Simulation summary

compound & space group & functional & volume per atom [Å³ per atom] \\
\hline
AuMo & Cmme, #67 & DFT-LDA & 16.0 \\